MgNiTh2N4 in Pmm2, orthorhombic, applied [001]–[100] shear of +4.5% by PET-MAD-S 1.6 (machine-learned potential) -> energy relative to the unstrained cell 3.426 meV/atom, shear stress 1.601 GPa
IrPS in P2_13, cubic, uniaxial strain ∥ [001]: +2.4% by SevenNet-0 (machine-learned potential) -> energy relative to the unstrained cell 4.065 meV/atom, uniaxial stress, positive in tension 3.550 GPa
Hg3ZnSeTe3 in Pmm2, orthorhombic, biaxially strained by +2.4% in the (001) plane by GAM -> energy relative to the unstrained cell 3.881 meV/atom, mean in-plane stress, positive in tension 0.776 GPa
Mn2SnS4 in Cmmm, orthorhombic, applied [010]–[100] shear of +0.75% by MACE-MPA-0 (machine-learned potential) -> energy relative to the unstrained cell 0.128 meV/atom, shear stress 0.269 GPa
Be2SnSiP4 in I-4, tetragonal, biaxially strained by +3% in the (001) plane by DFT-r2SCAN -> energy relative to the unstrained cell 15.91 meV/atom, mean in-plane stress, positive in tension 4.466 GPa
double perovskite Sr2AlTaO6 in Fm-3m, +2% biaxial strain in the (110) plane by DFT-PBEsol -> energy relative to the unstrained cell 10.55 meV/atom, mean in-plane stress, positive in tension 6.965 GPa
GaAlAsSb in Pmc2_1, orthorhombic, biaxially strained by +1% in the (100) plane by DFT-PBEsol -> energy relative to the unstrained cell 2.041 meV/atom, mean in-plane stress, positive in tension 1.264 GPa
CaF2-type CoSi2, biaxially strained by -1% in the (001) plane by GFN1-xTB (tight binding) -> energy relative to the unstrained cell 1.390 meV/atom, mean in-plane stress, positive in tension -1.595 GPa
tetradymite-type Bi2Se2Te, applied [1-100]–[11-20] shear of +2.4% by r2SCAN+rVV10 -> energy relative to the unstrained cell 1.527 meV/atom, shear stress 0.660 GPa
SrTa2O6 in C2/m, +3.6% shear strain between [100] and [010] by DFT-PBEsol -> energy relative to the unstrained cell 2.713 meV/atom, shear stress 1.659 GPa
RbTaF6 in Fm-3m, cubic, +2% [001] uniaxial strain, lateral dimensions fixed by WC -> energy relative to the unstrained cell 1.199 meV/atom, uniaxial stress, positive in tension 0.634 GPa
ordered CdS0.8Se0.2 in Cm, monoclinic, uniaxial strain ∥ [010]: +3% by Stillinger-Weber (force field) -> energy relative to the unstrained cell 6.770 meV/atom, uniaxial stress, positive in tension 2.809 GPa
AgInSe2 in R-3m, rhombohedral, +1.5% [1-100] uniaxial strain, lateral dimensions fixed by HSEsol -> energy relative to the unstrained cell 1.598 meV/atom, uniaxial stress, positive in tension 1.524 GPa
CuNiGe3O8 in Cm, monoclinic, biaxially strained by -2.25% in the (100) plane by DFT-r2SCAN (remark: doubtful: two programs disagree under PBEsol) -> energy relative to the unstrained cell 14.87 meV/atom
ZrSiC2 in P3m1, -2.4% biaxial strain in the (0001) plane by DFT-r2SCAN -> energy relative to the unstrained cell 12.47 meV/atom, mean in-plane stress, positive in tension -6.458 GPa
rock-salt BaO in Fm-3m, +2.4% biaxial strain in the (001) plane, other dimensions held by SevenNet-l3i5 (machine-learned potential) -> energy relative to the unstrained cell 11.62 meV/atom, mean in-plane stress, positive in tension 3.262 GPa
In2GaAlP4 in Cm, monoclinic, biaxially strained by -3.6% in the (100) plane by DFT-r2SCAN -> energy relative to the unstrained cell 32.79 meV/atom, mean in-plane stress, positive in tension -6.652 GPa
PbSi3Ge4 in R3m, rhombohedral, biaxially strained by -1.5% in the (0001) plane by PET-MAD-S 1.6 (machine-learned potential) -> energy relative to the unstrained cell 4.609 meV/atom, mean in-plane stress, positive in tension -2.102 GPa
ZnTe, applied [001]–[110] shear of +3% by WC -> energy relative to the unstrained cell 2.340 meV/atom, shear stress 0.834 GPa
L12 VPd3, biaxially strained by +1.6% in the (111) plane by SevenNet-0 (machine-learned potential) (remark: not the ground state) -> energy relative to the unstrained cell 6.433 meV/atom, mean in-plane stress, positive in tension 4.158 GPa
CsK4CuO2Se in P4/mmm, tetragonal, uniaxial strain ∥ [001]: -1.5% by mBEEF -> energy relative to the unstrained cell 1.311 meV/atom, uniaxial stress, positive in tension -0.760 GPa
CdZn2S3 in I-4m2, tetragonal, biaxially strained by -1.5% in the (001) plane by DFT-PBEsol -> energy relative to the unstrained cell 2.483 meV/atom, mean in-plane stress, positive in tension -1.175 GPa
NbRh in P4/mmm, +1.2% shear strain between [100] and [001] by CHGNet 0.3.0 (machine-learned potential) -> energy relative to the unstrained cell 0.296 meV/atom, shear stress 0.515 GPa
Ba2LaTaO6 in R-3, rhombohedral, biaxially strained by -2% in the (0001) plane by DFT-r2SCAN -> energy relative to the unstrained cell 8.818 meV/atom, mean in-plane stress, positive in tension -4.245 GPa